rhombohedral F (fluorine) [R-3m, rhombohedral], at 1.5 GPa | BLYP+D3 | lowest optical phonon at the zone centre (negative if imaginary): 85.37 cm⁻¹
tetragonal Mg4RhAu [P4/mmm, tetragonal] | WC | volume: 18 Å³/atom